crystal  symmetry  system  theory  density of states within about 0.4 eV of the Fermi level [states/eV per atom]
Sr4Zn3Ge  Pmm2  neutral Zn vacancy (site 1 of 3), 32-atom cell  DFT-PBEsol  0.759